Simulation summary

amorphous oxide of In and Ga in the atomic ratio 3:1, In atom (bonded to 6 O; 3.92 Å from the defect) at an O vacancy (charge +2; the missing O was bonded to 2 In and 1 Ga; nearest metals Ga at 2.3 Å, In at 2.5 Å, In at 2.5 Å, Ga at 2.6 Å and In at 2.9 Å)
functional: LAK on r2SCAN geometries
remark: such values missed their lab check, which had only other elements; a learned potential made the glass
¹¹⁵In C_Q: -175 MHz

amorphous oxide of In and Zn in the atomic ratio 5:1, In atom (bonded to 6 O at 2.03 to 2.33 Å), quenched, defect-free, sample ID 7
functional: HSE06 on r2SCAN geometries
remark: such values missed their lab check, which had only other elements; a learned potential made the glass; the sign means little, as η is near 1
¹¹⁵In C_Q: 233 MHz

amorphous oxide of In and Zn in the atomic ratio 2:1, In atom (neighbours O at 2.04, 2.05, 2.15, 2.31 and 2.34 Å; nearest metal In at 3.32 Å; 2.58 Å from the defect) at interstitial H (charge +1; as a hydroxyl; nearest metals In at 2.6 Å, In at 2.7 Å, In at 2.8 Å, In at 2.9 Å and In at 3.0 Å)
functional: HSE06 on r2SCAN geometries
remark: such values missed their lab check, which had only other elements; a learned potential made the glass; the sign means little, as η is near 1
¹¹⁵In C_Q: -419 MHz
EFG asymmetry parameter η: 0.99

amorphous mixed oxide of indium, gallium and zinc in the atomic proportions 4:1:1, In atom (bonded to 5 O; to 6 O without the defect; 2.49 Å from the defect) at an O vacancy (charge +2; the missing O was bonded to 2 In, 1 Ga and 1 Zn; nearest metals Zn at 2.2 Å, Ga at 2.3 Å, In at 2.5 Å, In at 2.5 Å and Ga at 3.2 Å)
functional: HSE06 on r2SCAN geometries
remark: such values missed their lab check, which had only other elements; a learned potential made the glass; includes a lasting rearrangement of the glass; the sign means little, as η is near 1
¹¹⁵In C_Q: 124 MHz

amorphous oxide of In and Ga in the atomic ratio 2:1, In atom (bonded to 6 O at 2.08 to 2.36 Å) (the higher in coupling of 2 such), quenched, defect-free, sample ID 4
functional: HSE06 on r2SCAN geometries
remark: such values missed their lab check, which had only other elements; a learned potential made the glass; the sign means little, as η is near 1
¹¹⁵In C_Q: 137 MHz